Computed values

## Ni₃CuAl₄ (P4/mmm)
optPBE-vdW results
density of states within about 0.2 eV of the Fermi level: 0.320 states/eV per atom

## WFe₂Ni (P4/mmm), at a pressure of 5 GPa
DFT (r2SCAN) results
remark: doubtful: two programs disagree under PBEsol
density of states within about 0.2 eV of the Fermi level: 0.483 states/eV per atom

## Hf₂VCN₂ (Imm2)
rMS-RPBEl results
remark: not the ground state; doubtful
density of states within about 0.2 eV of the Fermi level: 0.474 states/eV per atom

## MgZnIn (F4̄3m), using the MgAuIn cell parameters
MS2 results
density of states within about 0.2 eV of the Fermi level: 0.337 states/eV per atom
mean Fermi velocity: 10.71 10⁵ m/s

## Co₂NiGe₂ (R3m), +1.6% strain along [112̄0], no Poisson relaxation
AM05 results
density of states within about 0.2 eV of the Fermi level: 0.524 states/eV per atom

## SrFeCoSi₂ (I4̄m2), (001) in-plane biaxial strain of +2.25%, no out-of-plane cell relaxation
WC results
density of states within about 0.2 eV of the Fermi level: 0.577 states/eV per atom

## C54 titanium disilicide (Fddd), +1.6% biaxial strain parallel to (100)
optB88-vdW results
density of states within about 0.2 eV of the Fermi level: 0.391 states/eV per atom

## Sn₂S₂SeTe (P3m1)
vdW-DF3-opt2 results
density of states within about 0.2 eV of the Fermi level: 0.302 states/eV per atom

## γ-TiCu (P4/nmm)
DFT (r2SCAN) results
density of states within about 0.2 eV of the Fermi level: 0.581 states/eV per atom
mean Fermi velocity: 3.929 10⁵ m/s

## AlB2-type calcium disilicide
DFT-LDA results
density of states within about 0.2 eV of the Fermi level: 0.495 states/eV per atom
mean Fermi velocity: 6.550 10⁵ m/s

## NdIrSi₃ (I4mm), using the NdCoSi₃ cell parameters
DFT (PBEsol) results
density of states within about 0.2 eV of the Fermi level: 1.056 states/eV per atom
spin polarisation near the Fermi level: 74.03 %
largest spin moment on one atom: 3.095 μB

## BaLaCuO₄ (I4mm), (001) in-plane biaxial strain of +3%, no out-of-plane cell relaxation
HLE17 results
density of states within about 0.2 eV of the Fermi level: 0.300 states/eV per atom

## HfZrSnTe₆ (P312)
HSE06+D3(BJ) results
density of states within about 0.2 eV of the Fermi level: 0.371 states/eV per atom
shear modulus (Hill average): 20.35 GPa
Young's modulus (Hill average): 52.05 GPa
elastic constant C11: 73.61 GPa
elastic constant C12: 26.24 GPa
elastic constant C13: 26.00 GPa

## CaZnAl (C2/m)
optB88-vdW results
density of states within about 0.2 eV of the Fermi level: 0.476 states/eV per atom

## CdSe (cadmium selenide) (P6₃/mmc)
DFT (PBEsol) results
density of states within about 0.2 eV of the Fermi level: 0.053 states/eV per atom

## Hf₂SSe₂Te (P3m1)
hybrid DFT (HSE06) results
density of states within about 0.2 eV of the Fermi level: 0.106 states/eV per atom

## NbZr₃ (Pmm2), using the HfZr₃ cell parameters
hybrid DFT (HSE06) results
density of states within about 0.2 eV of the Fermi level: 1.185 states/eV per atom
mean Fermi velocity: 3.910 10⁵ m/s

## CaLaPd2As2 (P-3m1)
DFT (r2SCAN) results
density of states within about 0.2 eV of the Fermi level: 0.250 states/eV per atom

## Ti₆O (P3̄1m)
DFT (r2SCAN) results
density of states within about 0.2 eV of the Fermi level: 0.688 states/eV per atom

## Mg₂Sc₂Zr (I4/mmm)
TM results
density of states within about 0.2 eV of the Fermi level: 0.854 states/eV per atom

## ZrTi₂Si₂ (P4/mbm)
vdW-DF-cx results
density of states within about 0.2 eV of the Fermi level: 0.771 states/eV per atom

## BaCaCuGe (R3m)
r2SCAN+rVV10 results
density of states within about 0.2 eV of the Fermi level: 0.747 states/eV per atom
mean Fermi velocity: 3.043 10⁵ m/s

## Nb₂CrMn (Fm3̄m), +2% strain along [001], no Poisson relaxation
HISS results
density of states within about 0.2 eV of the Fermi level: 0.505 states/eV per atom
mean Fermi velocity: 5.792 10⁵ m/s
energy relative to the unstrained cell: 7.859 meV/atom
uniaxial stress, positive in tension: 8.627 GPa

## CdSc₂O (R3m), using the MgSc₂O cell parameters
DFT (PBEsol) results
density of states within about 0.2 eV of the Fermi level: 0.670 states/eV per atom
mean Fermi velocity: 2.700 10⁵ m/s
Drude plasma energy (mean over directions): 3.115 eV
Drude plasma energy (in the basal plane): 3.643 eV
Drude plasma energy (along c): 1.605 eV
resistivity times mean free path, ρλ (mean over directions): 17.64 10⁻¹⁶ Ω m²